Computed values

CaYAuSeTe2 (Cmcm, orthorhombic), Hg dopant on an Au site, 1 out of 6 by HSE06 => calculated largest energy gap near the Fermi level 0.975 eV, calculated gap between the highest occupied and lowest unoccupied levels 0.000 eV